Calculated properties

- cyclic surface species [CH(SiH)CHCHCHCH] on the Si termination of Mo3Si(110): optB88-vdW//rev-vdW-DF2 (remark: the same calculation in rev-vdW-DF2 missed its lab check; some starts fell apart, so it may be short-lived) formation energy relative to SiH4(g), CH4(g) and H2(g) 4.77 eV
- monoclinic HfO2, complex formed by Hf-site Mg and an O vacancy defect, charge 0, on the O site with 3 Hf at 2.04 to 2.14 Å, atom: O with 2 Hf at 2.01 to 2.09 Å and 1 Mg at 2.05 Å, 2.1 Å from the defect: PBEsol ΔSCF on r2SCAN geometries (remark: such values missed their lab check) O 1s BE shift referenced to the same crystallographic site in the pristine host -0.56 eV, O 1s BE shift referenced to the mean over O sites in the pristine host -0.80 eV
- amorphous AlOF, reaction Al(NH3)* + 3 F* → Al vacancy + AlF3(NH3)(g) at a top Al atom (originally bonded to 4 F and 2 O), in a rebuilt form of the surface, 1.39 nm² cell: RPBE//r2SCAN+rVV10 (remark: not checked against measurements; a state may be metastable; one site of one small amorphous model) desorption energy (E_des) of the etch product 2.06 eV
- tetragonal (P42/nmc) HfO2 with La on 3.12% of the cation sites, Sc on 3.12% of the cation sites and compensating vacancies on 1.56% of the O sites, stress-free, one quasi-random Hf30LaScO63 cell: r2SCAN+rVV10 (remark: not checked against measurements; the tetragonal cell is distorted, and is tetragonal only on average) smallest of the three pseudocubic lattice parameters 5.081 Å, pseudocubic lattice parameter b_pc, with a_pc ≤ b_pc ≤ c_pc 5.084 Å, longest pseudocubic lattice parameter 5.157 Å
- the second intermediate in the aqueous cleavage of the Si-H bond of SiH(SiH3)2-H (a cluster model of silicon) by OH⁻, 3 further explicit waters, etchant at 1 mol/L, associative path; at this point: with the bond broken and a new group on the center: ωB97M-V/SMD//B3LYP-D4 IAO atomic charge at the Si centre 0.70 e, intrinsic atomic orbital (IAO) charge of the departing hydrogen -0.51 e, Si-O WBO (newly formed bond) 0.79
- atomistic model 4 of SiO2 on the (001) surface of silicon, model's 2 Si atoms bonded to three Si and one H in the Si in a stack: PBEsol on HSE06 geometries (remark: atoms' shifts narrowly missed their lab check; one small model of the interface; the frozen core made Si's shifts 12% too large in test molecules) ⟨ΔE_B⟩ of Si 2p (initial state, zero at the mean line inside the Si) -0.20 eV, minimum initial-state Si 2p core-level shift relative to the mean line inside the Si -0.32 eV, max initial-state ΔE_B(Si 2p) relative to the mean E_B inside the Si -0.09 eV
- Si(100)-(2×1) surface with every dimer terminated by one H per atom, loaded with 2.5 HF/nm², removal of one surface atom as SiF2(g), A = 1.18 nm² per surface cell: r2SCAN+rVV10 (remark: not checked against measurements; a rebuilt layer, which a real surface needn't reach; an upper bound) removal energy at the easiest site found, with any ligands taken from the surface 2.25 eV
- face-centered cubic Co, substitutional S: RPBE solute local moment 0.1 μ_B, change in total magnetic moment due to the defect -2.5 μ_B
- bilayer of α-In2Se3 (fourfold side down) on α-In2Se3 (fourfold side up) midway between AcBbA BcCaB and AcBbA CaAbC stacking, site letters run upward, cations lowercase and anions uppercase, external field D/ε0 measured along the upward surface normal, nuclei fixed: rev-vdW-DF2 (remark: not checked against measurements) energy relative to AcBbA BcCaB stacking at -2 V/nm 20.51 meV per unit cell, energy relative to AcBbA BcCaB stacking at -1 V/nm 20.49 meV per unit cell, energy relative to AcBbA BcCaB stacking at -0.4 V/nm 20.46 meV per unit cell, energy relative to AcBbA BcCaB stacking at 0 V/nm 20.43 meV per unit cell, energy relative to AcBbA BcCaB stacking at 0.4 V/nm 20.39 meV per unit cell, energy relative to AcBbA BcCaB stacking at 1 V/nm 20.32 meV per unit cell
- amorphous SiO2 with 4.1 OH per nm², bis(ethylcyclopentadienyl)ruthenium adsorbed on a full inhibitor layer of benzotriazole (bound by benzotriazole + OH* → C6H4N3* + H2O; 2.1 per nm²), 1.45 nm² cell: r2SCAN+rVV10 (remark: not checked against measurements; one patch of a glass that a learned potential made; the slab has a lower form) molecular adsorption energy, E(surface + molecule) − E(surface) − E(molecule) -1.05 eV
- wurtzite Al0.67Sc0.33N with La on 8.33% of the cation sites, (0001) film at +2% biaxial strain, one quasi-random Al28Sc16La4N48 cell, single domain: r2SCAN (remark: not checked against measurements) piezoelectric tensor component e33 2.86 C m⁻², piezoelectric tensor component e31 -0.58 C m⁻², piezoelectric tensor component e15 -0.27 C m⁻², substrate-clamped piezoelectric coefficient (e31,f) -2.47 C m⁻²
- bare NiAl(110) surface, surface Al atom (bonded to 6 Ni and 2 Al, and to Cl of the adsorbate; 0.2 Å above the adsorbate-free surface's top heavy atom) beside intact adsorbed AlMe2Cl, adsorption density 1.08 nm⁻²: r2SCAN+rVV10 shortest Al–Ni bond 2.51 Å, maximum Al–Ni bond length 2.69 Å, d_min(Al–Al) 2.87 Å, upper end of the Al–Al bond-length range 2.90 Å, Al–Cl bond length to the adsorbate 2.34 Å
- La-doped ZnO (P63mc, 6.25% of Zn sites substituted, 2.6×10²¹ cm⁻³), neutral dopants arranged periodically, fixed undoped r2SCAN cell, without spin-orbit interaction: LAK on r2SCAN geometries (remark: not checked against measurements) ε_F − ε_c for the undoped host with a jellium background at matched electron concentration 1.746 eV
- gas-phase DI channel e⁻ + VH2 → 2e⁻ + VH⁺ + H: CCSD(T)//ωB97X-D3(BJ) (remark: not checked against measurements) reaction threshold energy from thermochemistry at 0 K 9.50 eV
- gas-phase dissociative ionization e⁻ + LaCp → La⁺ + Cp + 2 e⁻: r2SCAN-D4//ωB97X-D3(BJ) (remark: not checked against measurements; a ground state's spin is unsure; an atom's spin-orbit lowering may be too small) reaction threshold energy from thermochemistry at 0 K 9.51 eV
- layered hexagonal phase of Al0.67Sc0.33N with titanium on 12.5% of the cation sites and a compensating cation-vacancy concentration of 4.17% of those sites, constrained to stay flat, fully relaxed, single Al24Sc16Ti6N48 SQS: r2SCAN+rVV10 average effective coordination number of Al 4.5, mean bond distance of Al to its bonded neighbours 1.975 Å, average effective coordination number of Sc 4.8, mean bond distance of Sc to its bonded neighbours 2.112 Å, average effective coordination number of Ti 4.5, mean bond distance of Ti to its bonded neighbours 1.981 Å
- SiHI* → SiH* + I* on Ni/Si-terminated NiSi(111): RPBE//rev-vdW-DF2 (remark: not checked against measurements) ΔE_rxn (species adsorbed separately) -0.89 eV
- alpha-Al2O3, Si_{i} migration, path: the lowest for long-range travel within one plane, charge 0: HSE06 (remark: not checked against measurements) lowest principal value of the migration dipole tensor, P_saddle − ⟨P_ground⟩ with the ground state averaged over its orientations (positive when it dilates the lattice) -34.0 eV, intermediate principal component of the activation elastic dipole, saddle point minus orientation-averaged ground state (positive if it expands the crystal) 0.5 eV, largest eigenvalue of ΔP_ij = P_ij(saddle) − ⟨P_ij(ground state)⟩ averaged over orientations (positive for lattice expansion) 14.6 eV
- adlayer of atomic P on Si-terminated MnP-type RhSi(011) (axes b < a < c), lateral cell area: 1.58 nm²: r2SCAN+rVV10//rev-vdW-DF2 (remark: not checked against measurements; at best metastable in rev-vdW-DF2; lies above a mixture of thinner and denser layers in rev-vdW-DF2) ΔE_f per adsorbate at 15.8 nm^-2 vs. PH3(g) and H2(g), mean -0.39 eV
- monoclinic ZrO2, H in an interstitial position, defect charge +1, conc. 1E20 cm-3, w/o free-carrier scattering, directional avg.: r2SCAN + T-matrix and Boltzmann transport (remark: this method missed its lab check on dopants that give free carriers; the defect's scattering is probably a little low; the host's anharmonic force constants fit less well than usual) κ_L at 200 K 16.4 W/mK, κ_L at 400 K 7.76 W/mK, κ_L at 600 K 5.35 W/mK
- reaction CO* → C* + O* on Si-terminated IrSi(011) (axes b < a < c): rev-vdW-DF2 breaking C-O bond distance at the TS 2.24 Å, rigid-slab imaginary frequency at the first-order saddle point, given as a positive number 233 1/cm, transition-state net Bader charge of the adsorbate -1.45 e, ZPE correction to the forward barrier -0.07 eV
- wurtzite AlN doped with 8.33% Lu on the cation sites, (0001) film, biaxial strain ε = +2%, one Al44Lu4N48 quasirandom cell, no domain walls: r2SCAN (remark: the same calculation in r2SCAN+rVV10 missed its lab check) piezoelectric strain coefficient d33,f of a clamped thin film, normal to the film plane 7.44 pm/V
- elementary step RhF3* + * → RhF2* + F* on Rh(111): rev-vdW-DF2 (remark: this method missed its lab check; the saddle is mainly another motion than the bond's breaking) activation energy from the adsorbed reactant 0.50 eV
- the transition state in the aqueous cleavage of the Si-O bond of Si(CH3)3-OSi(OH)3 (a cluster model of a silylated oxide or low-k film) by NH2OH (by its O), 3 further explicit waters, etchant at 1 mol/L, direct path with no adduct; at this point: Si-O forms and Si-O breaks: B3LYP-D4/C-PCM Si–O distance to the leaving group 2.686 Å, magnitude of the imaginary wavenumber 72 1/cm, length of the forming Si–O bond 1.806 Å, forming bond–leaving group bond angle 176 degrees